- CCl$_{3}$F$_{3}$Ge [C2/m], +2% [100] uniaxial strain: G0W0+BSE E$_{b}$ (lowest direct exciton) 2.914 eV, lowest bright exciton energy 6.218 eV, refractive index n at 589 nm with electron-hole interaction 1.533
- NiTaTiSi$_{5}$ [P4/mmm]: r2SCAN volume per atom 14 Å³ per atom
- YHfNO2 [I212121], at 5 GPa: r2SCAN theoretical min. direct gap 3.474 eV
- AgNiF$_{4}$ [C2/m], lattice parameters set to PdAgF$_{4}$ values: HSE06 (remark: doubtful: the cells may be in different spin or electronic states, so their differences needn't come from the stated change) theoretical E$_{g}$ 1.9 eV
- Al2PSb [I-42d], -2.4% uniaxial strain along [100]: GLLB-SC theoretical E$_{g}$ 2.0 eV
- Mo$_{2}$VZrN$_{4}$ [P2/m], P2/m site ordering, fraction of unlike pairs = 44%: N12 electronic density of states near the Fermi level (within about 0.4 eV) 0.490 states/eV per atom
- Si2C3 [R3m], at 6 GPa: rev-vdW-DF2 volume per atom 9 Å³ per atom
- AgPSe [Pnma], (001) in-plane biaxial strain of +0.8%: r2SCAN electronic density of states near the Fermi level (within about 0.4 eV) 0.125 states/eV per atom, E(ε) − E(0) 0.565 meV atom⁻¹, average in-plane stress (tensile positive) 0.520 GPa